First-principles data

Formula; Case; Method; Remark; ¹⁷O quadrupolar coupling constant C_Q [MHz]; Electric field gradient asymmetry parameter
amorphous InGaZnO4 (cooled at 270 K/ps); "O atom (bonded to 1 In and 2 Ga; 2.26 Å from the defect) at an O vacancy (charge 0; the missing O was bonded to 1 In, 1 Ga and 2 Zn; nearest metals Ga at 1.5 Å, Zn at 1.8 Å, In at 2.3 Å, Zn at 2.6 Å and Ga at 3.4 Å)"; r²SCAN; "such values missed their lab check; a learned potential made the glass; the structure isn't a minimum in HSE06; includes a lasting rearrangement of the glass; the sign means little, as η is near 1"; 5.31; 0.90